Compound & Symmetry & Method & Remark & Result \\
\hline
TbBe13 & Fm-3c & r2SCAN & - & elastic constant C11 305 GPa; elastic constant C12 18.6 GPa; elastic constant C44 126 GPa \\
Ti3Ta2Co2 & No. 12 & r2SCAN & - & elastic constant C11 274 GPa; elastic constant C12 114 GPa; elastic constant C13 123 GPa; elastic constant C22 250 GPa; elastic constant C23 106 GPa; elastic constant C33 262 GPa \\
Hf4NiGa & No. 97 & r2SCAN & - & DOS at E_F with SOC 1.00 per eV per atom \\
Na3AuS2 & R-3c & r2SCAN & - & r2SCAN band gap without spin-orbit coupling 2.85 eV \\
YAu2Zn3 & No. 191 & r2SCAN & - & hyperbolic bandwidth 0.00 eV; interband ε_2 averaged over 800–2500 nm 50 \\
HfZrC & C2/m & r2SCAN & - & ε_2^inter(3 eV) 13; ε_2^inter(5 eV) 9.6 \\
Mg2SbH & No. 11 & r2SCAN & - & VB1–VB2 splitting 0.25 eV \\
C16H12CoN2O6 & No. 14 & r2SCAN+rVV10 & - & m_e*[010] 5.0 m_0; effective mass of electrons along the ab-plane normal 8.0 m_0; effective mass of electrons along the crystallographic a axis 32 m_0 \\
Nb4InC2N & No. 187 & r2SCAN & - & interband ε_2 averaged over 800–2500 nm 31 \\
MnPd3Pt3 & No. 148 & r2SCAN & - & electric field gradient (EFG) V_zz at manganese nuclei 0.37 ×10²¹ V/m²; Mn-site field-gradient asymmetry parameter 0.32; magnitude of e²qQ/h at the Mn site 2.92 MHz; Mn NQR frequency ν_NQR (highest line) 0.858 MHz; electric field gradient (EFG) V_zz at palladium nuclei 1.43 ×10²¹ V/m²; Pd-site field-gradient asymmetry parameter 0.46 \\
SrRuO3 & R-3c & r2SCAN & - & average QTAIM atomic volume of Sr 15.3 Å3; average QTAIM atomic volume of Ru 10.4 Å3; average QTAIM atomic volume of O 11.7 Å3 \\
Sc4Ru2PdIn & R-3m & r2SCAN & - & shear modulus G 42.9 GPa; tensile modulus 115 GPa; Poisson ratio 0.35; calculated density 6.97 g/cm3; B 125 GPa; universal anisotropy index A^U 0.15 \\
Hf4Co7Si6 & Im-3m & r2SCAN & - & ΔE_f -0.71 eV/atom \\
Co5B2P & No. 140 & r2SCAN & - & average Bader charge of Co 0.27 e; average Bader charge of B -0.36 e; average Bader charge of P -0.61 e \\
Ra2IBrF2 & No. 99 & r2SCAN+rVV10 & - & electron effective mass m_n* (density of states) 0.52 m_0; CB effective density of states at 300 K 9.4e+18 cm^-3; E_CB2 − E_CB1 0.17 eV; effective mass of holes 2.2 m_0; hole density-of-states effective mass 4.0 m_0; valence band effective density of states N_v at 300 K 2e+20 cm^-3 \\
Cu2ZrSe3 & No. 12 & r2SCAN & - & E_above_hull 0.0 meV per atom; cohesive energy of the solid 4.40 eV/atom; calculated density 5.93 g/cm3 \\
KAg5Cl8 & No. 2 & r2SCAN+rVV10 & - & electric field gradient (EFG) V_zz at potassium nuclei -1.48 ×10²¹ V/m²; K-site field-gradient asymmetry parameter 0.37; magnitude of e²qQ/h at the K site 2.16 MHz; K NQR frequency ν_NQR (highest line) 1.11 MHz \\
LiErS2 & R-3m & r2SCAN & 4f levels left out & E_above_hull 0.0 meV per atom; calculated density 4.97 g/cm3 \\
Sr3N2 & No. 167 & r2SCAN shifted to the HSE06 gap & - & calculated optical absorption onset relative to E_g 0.21 eV; absorption threshold for vertical transitions at α = 10 μm⁻¹ 2.29 eV; α at 589 nm (direct transitions only) 7.3 per μm; theoretical maximum power conversion efficiency of a 0.5 μm thick solar cell from direct absorption 25.9 % \\
Pd8Cu2Sn & C2/m & r2SCAN & - & interband ε_2 averaged over 800–2500 nm 48 \\
Tl4CdU3O12 & No. 229 & r2SCAN shifted to the HSE06 gap with spin–orbit coupling & - & absorption threshold for vertical transitions at α = 10 μm⁻¹ 3.63 eV; α at 589 nm (direct transitions only) 0.00 per μm; theoretical maximum power conversion efficiency of a 0.5 μm thick solar cell from direct absorption 3.3 % \\
Sc5MgIn2 & Amm2 & r2SCAN & - & average Bader charge of Sc 0.82 e; average Bader charge of Mg 1.11 e; average Bader charge of In -2.61 e \\
NpRh3H & Pm-3m & r2SCAN & - & real part of the relative permittivity at 633 nm 1.4; imaginary part of the relative permittivity at 633 nm 17 \\
V4Ru5Pd & No. 123 & r2SCAN with spin–orbit coupling & - & μ_orb of Pd (spins ∥ c) 0.005 μB; local orbital moment on Pd for spin quantisation along the a axis 0.006 μB \\
Ti5Zn3 & No. 123 & r2SCAN & - & average volume per atom 15.9 Å^3/atom \\
Tl2BaS2 & No. 166 & r2SCAN+rVV10 & - & average volume per atom 30.9 Å^3/atom \\
Ca3CmTi4O12 & No. 6 & r2SCAN+U & - & DOS at E_F with SOC 0.15 per eV per atom \\
C10H10Br2N2O3 & No. 2 & r2SCAN+rVV10 & - & average QTAIM atomic volume of C 8.0 Å3; average QTAIM atomic volume of H 6.0 Å3; average QTAIM atomic volume of O 16.8 Å3; average QTAIM atomic volume of N 12.2 Å3; average QTAIM atomic volume of Br 35.7 Å3 \\
GaZrBr7 & No. 7 & r2SCAN+rVV10 & - & m_h* along b 9.1 m_0; hole eff. mass (30° from bc-plane normal) 9.9 m_0; m*_h (6° off [101]) 11 m_0 \\
KAgCeF6 & No. 147 & r2SCAN shifted to the HSE06 gap & - & long-wavelength index of refraction 1.80; electronic part of the relative permittivity (ε_el) 3.23; real refractive index (589 nm) 2.08; long-wavelength Δn 0.050; birefringence at 589 nm 0.193; absorption threshold for vertical transitions at α = 1 μm⁻¹ 2.33 eV \\
FrPbAs & No. 160 & r2SCAN+rVV10 & - & lead 6s occupation number per atom 1.8; DOS-weighted average of E − E_VBM over occupied Pb 6s states -8.12 eV; lead 6p occupation number per atom 2.3; arsenic 4s occupation number per atom 1.7; DOS-weighted average of E − E_VBM over occupied As 4s states -10.14 eV; arsenic 4p occupation number per atom 3.8 \\
La5Bi4Sb & No. 87 & r2SCAN+rVV10 & - & average volume per atom 36.0 Å^3/atom \\